## CuRhF₆ (space group P3̄1c), oxygen dopant on a fluorine site, 2.78% O doping
r2SCAN+D3(BJ) results
net spin moment of the cell: 13 μB
largest spin moment on one atom: 1.015 μB

## HfZr₂Ti₄N₇ (space group R3m)
PET-MAD-S 1.6 (machine-learned potential) results
shear modulus (Hill average): 145.2 GPa
Young's modulus (Hill average): 360.2 GPa
elastic constant C11: 405.1 GPa
elastic constant C12: 119.6 GPa
elastic constant C13: 159.9 GPa
elastic constant C33: 393.1 GPa

## Ca₂LaN₂(112̄0) surface (space group R3̄m), film 3.7 angstroms in thickness
HSE06 results
remark: doubtful: it includes the strain energy of another functional's geometry
surface energy: 0.6 J/m2

## L12 Fe₃Ga (space group Pm3̄m), zinc dopant on a gallium site, 1 out of 8
PBEsol+DMFT results
largest lasting moment of a d shell in the paramagnet: 1.803 μB
largest instantaneous moment of a d shell: 2.336 μB